HSE06 on r2SCAN geometries run on amorphous In-Ga-Zn-O (In:Ga:Zn = 1:1:2), Ga atom (with a share of the trapped electrons; neighbours O at 1.86, 1.93 and 1.99 Å; nearest metal Zn at 2.39 Å; 4.5 Å from the defect) at an O vacancy holding one H (charge -1; as H on metal; the missing O was bonded to 1 Ga and 2 Zn; nearest metals Zn at 1.6 Å, Zn at 1.9 Å, Ga at 2.0 Å, Zn at 2.9 Å and Ga at 3.3 Å) (remark: such values missed their lab check; a learned potential made the glass; it may ionize in a larger cell; metals trap two of the electrons, and in HSE06 such forms are almost never as stable as charge +1) finished: gallium-71 quadrupolar coupling C_Q = -29.4 MHz, asymmetry parameter η of the electric field gradient tensor = 0.29
LAK on r2SCAN geometries run on low-density a-InGaZnO4 (ρ = 5.24 g/cm³), Ga atom (bonded to 4 O at 1.82 to 1.88 Å) (the lower in coupling of 2 such), defect-free, melt-quenched sample 5 (remark: such values missed their lab check; a learned potential made the glass) finished: gallium-71 quadrupolar coupling C_Q = 12.0 MHz
HSE06 on r2SCAN geometries run on amorphous In-Ga-Zn-O (In:Ga:Zn = 1:3:2), Ga atom (bonded to 5 O at 1.85 to 2.24 Å), defect-free, melt-quenched sample 2 (remark: such values missed their lab check; a learned potential made the glass) finished: gallium-71 quadrupolar coupling C_Q = -17.1 MHz
HSE06 on r2SCAN geometries run on a-Ga2O3, Ga atom (bonded to 5 O; to 4 O without the defect; 2.72 Å from the defect) at interstitial H (charge -1; as a hydroxyl; nearest metals Ga at 2.4 Å, Ga at 2.6 Å, Ga at 2.7 Å, Ga at 2.8 Å and Ga at 2.9 Å) (remark: such values missed their lab check; a learned potential made the glass; metals trap two of the electrons, and in HSE06 such forms are almost never as stable as charge +1; includes a lasting rearrangement of the glass) finished: gallium-71 quadrupolar coupling C_Q = -15.3 MHz
r2SCAN with semicore states run on amorphous In-Ga-Zn-O (In:Ga:Zn = 1:4:1), Ga atom (bonded to 5 O at 1.84 to 2.15 Å), defect-free, melt-quenched sample 2 (remark: such values missed their lab check; a learned potential made the glass) finished: gallium-71 quadrupolar coupling C_Q = -21.9 MHz
r2SCAN meta-GGA run on amorphous In-Ga-Zn oxide (In:Ga:Zn = 2:2:1), Ga atom (bonded to 5 O; 3.67 Å from the defect) at interstitial H (charge -1; as H on metal; nearest metals Ga at 1.6 Å, In at 2.7 Å, Zn at 2.8 Å, In at 3.1 Å and Ga at 3.5 Å) (remark: such values missed their lab check; a learned potential made the glass; usually not the lowest form at this charge; includes a lasting rearrangement of the glass) finished: gallium-71 quadrupolar coupling C_Q = 11.4 MHz, asymmetry parameter η of the electric field gradient tensor = 0.65
HSE06 on r2SCAN geometries run on amorphous In-Ga-Zn-O (In:Ga:Zn = 2:3:1), Ga atom (bonded to 4 O; 3.48 Å from the defect) at interstitial H (charge -1; as a hydroxyl; nearest metals Ga at 2.5 Å, Ga at 2.7 Å, In at 2.8 Å, In at 3.0 Å and Ga at 3.2 Å) (remark: such values missed their lab check; a learned potential made the glass; it may ionize in a larger cell; metals trap two of the electrons, and in HSE06 such forms are almost never as stable as charge +1) finished: gallium-71 quadrupolar coupling C_Q = -13.4 MHz
LAK on r2SCAN geometries run on amorphous In-Ga-Zn-O (In:Ga:Zn = 1:2:1), Ga atom (bonded to 4 O; 3.53 Å from the defect) at an O vacancy (charge +2; the missing O was bonded to 2 Ga and 1 Zn; nearest metals Zn at 2.2 Å, Ga at 2.3 Å, Ga at 2.6 Å, Zn at 3.3 Å and Zn at 3.5 Å) (remark: such values missed their lab check; a learned potential made the glass) finished: gallium-71 quadrupolar coupling C_Q = -19.3 MHz
LAK on r2SCAN geometries run on amorphous Ga-Zn-O with Ga:Zn = 1:2, Ga atom (bonded to 4 O; 3.53 Å from the defect) at interstitial H (charge -1; as H on metal; nearest metals Ga at 1.5 Å, Zn at 2.2 Å, Zn at 2.3 Å, Zn at 2.9 Å and Zn at 3.4 Å) (remark: such values missed their lab check; a learned potential made the glass; usually not the lowest form at this charge) finished: gallium-71 quadrupolar coupling C_Q = -13.1 MHz